{"formula": "tetragonal Li2CdI4", "sg": "P-42m, No. 111", "case": "biaxial ε∥ = +1.2%, (001) plane", "xc": "LDA", "energy relative to the unstrained cell [meV/atom]": 0.386, "mean in-plane stress, positive in tension [GPa]": 0.148}
{"formula": "hexagonal SrPdAg4", "sg": "P-6m2, No. 187", "case": "biaxial ε∥ = -3%, (10-10) plane", "xc": "PET-OMAD-S (machine-learned potential)", "energy relative to the unstrained cell [meV/atom]": 17.83, "mean in-plane stress, positive in tension [GPa]": -4.897}
{"formula": "orthorhombic Al3NPAs", "sg": "Imm2, No. 44", "case": "-0.5% [010] uniaxial strain", "xc": "r2SCAN", "energy relative to the unstrained cell [meV/atom]": 0.209, "uniaxial stress, positive in tension [GPa]": -0.804}
{"formula": "orthorhombic RuGa2", "sg": "Fddd, No. 70", "case": "biaxial ε∥ = +2%, (100) plane", "xc": "PET-OMAD-S (machine-learned potential)", "energy relative to the unstrained cell [meV/atom]": 11.21, "mean in-plane stress, positive in tension [GPa]": 6.268}